Computed values

| Formula | System | Theory | Remark | E_B(Sb 3d5/2) (adsorbate-free surface E_vac = 0, calibrated to one experimental line) [eV] |
|---|---|---|---|---|
| (101) face of alpha-cristobalite SiO2 carrying 4.9 hydroxyls per square nanometre as single silanols | Sb atom (in BrHOSb; bonded to O and Br, and to O of the surface) of the adsorbed product of the step O-SbBr2* + H2O → O-SbBr(OH)* + HBr (earlier: SbBr3 binds at O-H and loses Br as HBr), θ = 0.61 nm⁻² | HSE06 ΔSCF on r2SCAN+rVV10 geometries | its lab check passed, but had no case like this; its calibration, in a metal, may not carry over; the product may have lower forms; less sure, as electrons probably drifted into a level that the hole pulls down | 537.19 |